Task: estimate the PET-OMat-S+D3(BJ) (machine-learned potential) result for tetragonal zircon BiO4V.
Answer: polycrystalline shear modulus in the Voigt-Reuss-Hill approximation 35.94 GPa, Young's modulus (Voigt–Reuss–Hill average) 98.20 GPa, C11 206.8 GPa, C12 46.57 GPa, C13 86.34 GPa and C33 271.4 GPa

Task: estimate the PBEsol result for CdSnSb2 (I-42d).
Answer: polycrystalline shear modulus in the Voigt-Reuss-Hill approximation 18.23 GPa, Young's modulus (Voigt–Reuss–Hill average) 47.92 GPa, C11 59.11 GPa, C12 35.08 GPa, C13 34.98 GPa and C33 58.80 GPa

Q: What does PET-MAD-S 1.6 (machine-learned potential) give for Hf2Zr3BN4 (C2/m)?
A: The polycrystalline shear modulus in the Voigt-Reuss-Hill approximation is 152.8 GPa, the Young's modulus (Voigt–Reuss–Hill average) is 369.6 GPa, the largest normal-mode wavenumber at the simulation cell's Brillouin-zone center is 639.3 cm-1, the Hf5BN4–Zr5BN4 mixing energy (I4/m endmembers as reference) is -9.425 meV per atom, the Poisson's ratio (Hill) is 0.210 and the longitudinal sound velocity vl (polycrystalline) is 6.687 km/s.

Task: estimate the PET-OMat-S (machine-learned potential) result for Mo3Co2NiSi3 (P3m1).
Answer: polycrystalline shear modulus in the Voigt-Reuss-Hill approximation 40.30 GPa, Young's modulus (Voigt–Reuss–Hill average) 112.5 GPa, C11 212.6 GPa, C12 157.7 GPa, C13 155.7 GPa and C33 252.1 GPa

Task: estimate the PET-OMat-S (machine-learned potential) result for Al8IrPt2Rh5 (Fmmm).
Answer: polycrystalline shear modulus in the Voigt-Reuss-Hill approximation 83.91 GPa, Young's modulus (Voigt–Reuss–Hill average) 219.6 GPa, largest normal-mode wavenumber at the simulation cell's Brillouin-zone center 329.1 cm-1, Rh3PtAl4–Ir3PtAl4 mixing energy (Pmmm endmembers as reference) -3.170 meV per atom, Poisson's ratio (Hill) 0.309 and longitudinal sound velocity vl (polycrystalline) 5.555 km/s

Task: estimate the MACE-MPA-0 (machine-learned potential) result for Fe3GaN4 (P-43m).
Answer: polycrystalline shear modulus in the Voigt-Reuss-Hill approximation 27.59 GPa, Young's modulus (Voigt–Reuss–Hill average) 72.03 GPa, largest normal-mode wavenumber at the simulation cell's Brillouin-zone center 274.4 cm-1, GaN–FeN mixing energy (F-43m endmembers as reference) 169.0 meV per atom, Poisson's ratio (Hill) 0.305 and longitudinal sound velocity vl (polycrystalline) 4.105 km/s

Task: estimate the PBEsol result for SSeZr (Imma).
Answer: polycrystalline shear modulus in the Voigt-Reuss-Hill approximation 25.45 GPa, Young's modulus (Voigt–Reuss–Hill average) 62.96 GPa, ZrS2–ZrSe2 mixing energy (Fd-3m endmembers as reference) 0.363 meV per atom, Poisson's ratio (Hill) 0.237, longitudinal sound velocity vl (polycrystalline) 3.959 km/s and polycrystalline transverse sound velocity 2.324 km/s

Task: estimate the SevenNet-l3i5 (machine-learned potential) result for PdSc6Si2 (P-62m).
Answer: polycrystalline shear modulus in the Voigt-Reuss-Hill approximation 25.46 GPa, Young's modulus (Voigt–Reuss–Hill average) 69.74 GPa, C11 121.0 GPa, C12 71.42 GPa, C13 80.46 GPa and C33 99.27 GPa

Q: What does SevenNet-l3i5 (machine-learned potential) give for ClO4PU (Cmcm)?
A: The polycrystalline shear modulus in the Voigt-Reuss-Hill approximation is 32.88 GPa, the Young's modulus (Voigt–Reuss–Hill average) is 87.77 GPa, the Poisson's ratio (Hill) is 0.335, the longitudinal sound velocity vl (polycrystalline) is 4.880 km/s, the polycrystalline transverse sound velocity is 2.433 km/s and the Debye temperature from elastic constants is 324.4 K.

Task: estimate the PET-OMat-S (machine-learned potential) result for RuCo2Ni2Al5 (Amm2).
Answer: polycrystalline shear modulus in the Voigt-Reuss-Hill approximation 80.32 GPa, Young's modulus (Voigt–Reuss–Hill average) 208.3 GPa, Poisson's ratio (Hill) 0.297, longitudinal sound velocity vl (polycrystalline) 6.589 km/s, polycrystalline transverse sound velocity 3.540 km/s and Debye temperature from elastic constants 511.1 K

Task: estimate the PET-OMat-S (machine-learned potential) result for HfPdNiAl (P-6m2).
Answer: polycrystalline shear modulus in the Voigt-Reuss-Hill approximation 57.51 GPa, Young's modulus (Voigt–Reuss–Hill average) 153.1 GPa, C11 230.6 GPa, C12 121.5 GPa, C13 99.60 GPa and C33 253.1 GPa

Q: What does MACE-MPA-0 (machine-learned potential) give for Cd2MgS6Zn3 (P31m)?
A: The polycrystalline shear modulus in the Voigt-Reuss-Hill approximation is 22.69 GPa, the Young's modulus (Voigt–Reuss–Hill average) is 60.36 GPa, the largest normal-mode wavenumber at the simulation cell's Brillouin-zone center is 341.4 cm-1, the MgZnS2–CdZnS2 mixing energy (P3m1 endmembers as reference) is -0.804 meV per atom, the Poisson's ratio (Hill) is 0.330 and the longitudinal sound velocity vl (polycrystalline) is 4.791 km/s.

Task: estimate the MACE-MPA-0 (machine-learned potential) result for CuLaMgP2 (P3m1).
Answer: polycrystalline shear modulus in the Voigt-Reuss-Hill approximation 38.55 GPa, Young's modulus (Voigt–Reuss–Hill average) 98.72 GPa, C11 135.4 GPa, C12 44.72 GPa, C13 50.36 GPa and C33 114.2 GPa

Task: estimate the PET-OMat-S (machine-learned potential) result for Al4Ge3Mn4Si (I4mm).
Answer: polycrystalline shear modulus in the Voigt-Reuss-Hill approximation 62.39 GPa, Young's modulus (Voigt–Reuss–Hill average) 160.0 GPa, largest normal-mode wavenumber at the simulation cell's Brillouin-zone center 369.0 cm-1, MnAlGe–MnAlSi mixing energy (P4/nmm endmembers as reference) 4.305 meV per atom, Poisson's ratio (Hill) 0.282 and longitudinal sound velocity vl (polycrystalline) 6.151 km/s

Q: What does MACE-MPA-0 (machine-learned potential) give for Mn2Rh3Sb (P-3m1)?
A: The polycrystalline shear modulus in the Voigt-Reuss-Hill approximation is 50.46 GPa, the Young's modulus (Voigt–Reuss–Hill average) is 139.1 GPa, the C11 is 291.5 GPa, the C12 is 153.7 GPa, the C13 is 128.4 GPa and the C33 is 318.0 GPa.

Q: What does PET-OMAD-S (machine-learned potential) give for Zn6Se5Te (P31m)?
A: The polycrystalline shear modulus in the Voigt-Reuss-Hill approximation is 26.47 GPa, the Young's modulus (Voigt–Reuss–Hill average) is 69.11 GPa, the C11 is 96.43 GPa, the C12 is 45.62 GPa, the C13 is 33.40 GPa and the C33 is 115.5 GPa.